Calculated properties

| formula | system | functional | remark | ⁶⁷Zn quadrupolar coupling constant C_Q [MHz] | quadrupolar asymmetry |
|---|---|---|---|---|---|
| amorphous InGaZnO4 generated with a cooling rate of 270 K/ps | Zn atom (bonded to 4 O; 3.58 Å from the defect) at an O vacancy (charge +2; the missing O was bonded to 2 In and 2 Zn; nearest metals In at 2.4 Å, Zn at 2.4 Å, In at 2.4 Å, Zn at 2.5 Å and Zn at 3.2 Å) | r²SCAN | such values missed their lab check; a learned potential made the glass; the sign means little, as η is near 1 | -22.9 | 0.95 |